HSE gives Ag_i in MgZnO2 (Pmc2_1, No. 26) (ordered alloy, chemical potentials referenced to the elemental phases) (remark: a lower state may be missing; not checked against measurements) a defect formation energy at mid-gap of 3.47 eV, an equilibrium charge state for a mid-gap Fermi level of 1 e, an E_form at the VBM (q = +2) of 1.20 eV and an E_form at the VBM (q = +1) of 1.54 eV.

HSE predicts that Au_i in Ga3AlP4 (P-43m, No. 215) (ordered alloy, chemical potentials referenced to the elemental phases) (remark: a lower state may be missing; not checked against measurements) has a defect formation energy at mid-gap of 2.99 eV, an equilibrium charge state for a mid-gap Fermi level of 1 e, an E_form at the VBM (q = +1) of 1.84 eV and an E_form at the VBM (q = -1) of 4.99 eV.

r²SCAN+rVV10 with HSE06 band edges gives Sc_Ga in zinc-blende gallium(III) antimonide (F-43m, No. 216) (Δμi = 0 for all elements, relative to the elemental phases) (remark: an unsure finite-size correction; not checked against measurements) a defect formation energy at mid-gap of -0.14 eV and an equilibrium charge state for a mid-gap Fermi level of 0.00 e.

rev-vdW-DF2 with HSE06 band edges predicts that Y on Bi's site in Aurivillius-phase SrBi2Ta2O9 (Cmc21) (with the pure elements as reservoirs) (remark: not checked against measurements) has a defect formation energy at mid-gap of -5.56 eV and an equilibrium charge state for a mid-gap Fermi level of 0.00 e.

r²SCAN with HSE06 band edges gives Ag_Zr in hafnium zirconate (P2_1, No. 4) (ordered alloy, chemical potentials referenced to the elemental phases) (remark: not checked against measurements) a defect formation energy at mid-gap of 10.49 eV and an equilibrium charge state for a mid-gap Fermi level of -2 e.

r²SCAN+rVV10 with HSE06 band edges predicts that P_i in Bi3SbTe6 (R-3m, No. 166) (ordered alloy, chemical potentials referenced to the elemental phases) (remark: a lower state may be missing; not checked against measurements) has a defect formation energy at mid-gap of 2.08 eV and an equilibrium charge state for a mid-gap Fermi level of 1 e.

HSE gives Sn_Ge in Ge4SeS3 (P-1, No. 2) (ordered alloy, Wyckoff site 2i with 3 S neighbors at an average distance of 2.44 Å, chemical potentials of the pure elements) (remark: not checked against measurements) a defect formation energy at mid-gap of -0.37 eV, an equilibrium charge state for a mid-gap Fermi level of 0.00 e and an E_form at the VBM (q = 0) of -0.37 eV.

rev-vdW-DF2 with HSE06 band edges predicts that Al on Pb's site in galena (PbS) (Fm-3m) (with the pure elements as reservoirs) (remark: not checked against measurements) has a defect formation energy at mid-gap of -0.53 eV and an equilibrium charge state for a mid-gap Fermi level of 1 e.

r²SCAN+rVV10 with HSE06 band edges predicts that O on Se's site in MgZnSe2 (P-4m2) (an ordered alloy, with the pure elements as reservoirs) (remark: not checked against measurements) has a defect formation energy at mid-gap of -1.21 eV and an equilibrium charge state for a mid-gap Fermi level of 0.00 e.

rev-vdW-DF2 with HSE06 band edges predicts that Co on Li's site in ferroelectric LiTaO3 (R3c) (with the pure elements as reservoirs) (remark: not checked against measurements) has a defect formation energy at mid-gap of 2.64 eV and an equilibrium charge state for a mid-gap Fermi level of 2 e.

r²SCAN+rVV10 with HSE06 band edges predicts that Bi on Al's site in GaAlSb2 (P-4m2) (an ordered alloy, with the pure elements as reservoirs) (remark: not checked against measurements) has a defect formation energy at mid-gap of 1.84 eV and an equilibrium charge state for a mid-gap Fermi level of 1 e.

HSE predicts that C on Sb's site in Al8SbAs7 (F-43m) (an ordered alloy, with the pure elements as reservoirs) (remark: not checked against measurements) has a defect formation energy at mid-gap of 0.92 eV, an equilibrium charge state for a mid-gap Fermi level of -1 e and an E_form at the VBM (q = -1) of 1.75 eV.

r²SCAN+rVV10 with HSE06 band edges predicts that Ca on Ge's site in Ge4Se3S (P-1) (an ordered alloy, on the 2i site with 1 S + 2 Se neighbours at a mean 2.53 Å, with the pure elements as reservoirs) (remark: not converged with the cell's size; not checked against measurements) has a defect formation energy at mid-gap of -3.64 eV and an equilibrium charge state for a mid-gap Fermi level of 0.00 e.

rev-vdW-DF2 with HSE06 band edges gives Ag_Sb in stibnite antimony(III) sulfide (Pnma, No. 62) (4c site, 6 sulfur neighbours, average distance 2.84 Å, chemical potentials fixed at the pure-element values) (remark: a lower state may be missing; not checked against measurements) a defect formation energy at mid-gap of 0.82 eV and an equilibrium charge state for a mid-gap Fermi level of -2 e.

rev-vdW-DF2 with HSE06 band edges gives C_As in InAl3As4 (P-43m, No. 215) (ordered alloy, chemical potentials referenced to the elemental phases) (remark: not checked against measurements) a defect formation energy at mid-gap of 1.68 eV and an equilibrium charge state for a mid-gap Fermi level of -1 e.

rev-vdW-DF2 with HSE06 band edges predicts that Ca on Zn's site in MgZn7Se8 (F-43m) (an ordered alloy, on the 4b site with 4 Se neighbours at a mean 2.47 Å, with the pure elements as reservoirs) (remark: not checked against measurements) has a defect formation energy at mid-gap of -1.55 eV and an equilibrium charge state for a mid-gap Fermi level of 0.00 e.

HSE predicts that Ti on Al's site in Al2SbAs (P-4m2) (an ordered alloy, with the pure elements as reservoirs) (remark: a hybrid suits this metal reservoir poorly; not checked against measurements) has a defect formation energy at mid-gap of 0.58 eV, an equilibrium charge state for a mid-gap Fermi level of 0.00 e, an E_form at the VBM (q = +1) of 0.34 eV, an E_form at the VBM (q = 0) of 0.58 eV and an E_form at the VBM (q = -1) of 1.76 eV.

r²SCAN with HSE06 band edges gives Pb_Al in rhombohedral perovskite lanthanum aluminum oxide (Δμi = 0 for all elements, relative to the elemental phases) (remark: not checked against measurements) a defect formation energy at mid-gap of 8.89 eV and an equilibrium charge state for a mid-gap Fermi level of 1 e.

rev-vdW-DF2 with HSE06 band edges predicts that Si_Mg in Mg3CdTe4 (P-43m, No. 215) (ordered alloy, chemical potentials referenced to the elemental phases) (remark: not checked against measurements) has a defect formation energy at mid-gap of 3.18 eV and an equilibrium charge state for a mid-gap Fermi level of 1 e.